Calculated properties

pristine copper (111) substrate, surface Cu atom (bonded to 9 Cu, and to C of the adsorbate; 0.1 Å above the adsorbate-free surface's top heavy atom; one of 2 alike) beside intact adsorbed tricarbonyl(1,3-cyclohexadiene)ruthenium, adsorbate coverage of 1.14 per nm²
functional: r²SCAN on r²SCAN+rVV10 geometries
remark: at best metastable, as a reacted form is lower
atoms-in-molecules (AIM) charge on Cu in the ground state: 0.05 e
Bader atomic charge q(Cu) in the core-hole final state, hole charge counted: 0.52 e
difference between the highest and lowest initial-state Cu 2p3/2 shifts of like atoms: 0.17 eV